Within r2SCAN, vanadium at the Zr position in monoclinic S4 Sn1 Zr1 [P2₁] (on 1 of 4 sublattice sites) is found to have a lattice constant a of 6.326 Å, a lattice constant b of 5.902 Å, a lattice constant c of 6.966 Å, a mean distance from the doped site to its 7 nearest neighbours of 2.589 Å and a change in volume per atom of -1.780 %.

Within r2SCAN, Ca2Cu4GeAs3 [C222] is found to have a lattice constant a of 5.787 Å, a lattice constant b of 5.807 Å and a lattice constant c of 10.37 Å.